Within SevenNet-l3i5 (machine-learned potential), the (11-20) surface of GdCuO2 [R-3m] (5.4 Å film) is found to have a surface energy of 1.0 J/m².
Within HSE12s, the neutral Ga self-interstitial in InGaNAs [Pmm2] (32-site supercell) is found to have a density of states within about 0.4 eV of the Fermi level of 0.125 states/eV per atom.